hexagonal Al3 Fe1 La3 Si2 [P-62m], (10-10)-oriented surface, 6.1 Å thick film
functional: PBEsol+DMFT
largest lasting moment of a d shell in the paramagnet: 1.797 μB
largest instantaneous moment of a d shell: 2.310 μB
mass enhancement of the quasiparticles: 2.867

monoclinic ordered MnP0.25As0.75 [Pm]
functional: PBEsol+DMFT
largest lasting moment of a d shell in the paramagnet: 1.449 μB
largest instantaneous moment of a d shell: 2.325 μB

Zr2Ti4NbN7 [R-3m], O substituting for N (site 2 of 4), 14.3% O
functional: PBEsol+DMFT
largest lasting moment of a d shell in the paramagnet: 0.164 μB
largest instantaneous moment of a d shell: 1.607 μB

MnPdNiGa [I-4m2]
functional: PBEsol+DMFT
largest lasting moment of a d shell in the paramagnet: 3.687 μB
largest instantaneous moment of a d shell: 3.812 μB